Simulation summary

formula & space group & method & ΔH$_{f}$ [eV/atom] \\
\hline
Na$_{3}$Au$_{2}$Br & P4/mmm, No. 123 & DFT-PBEsol & -0.6 \\
MgGeSbAsO$_{8}$ & Cm, No. 8 & vdW-DF2 & -1.7 \\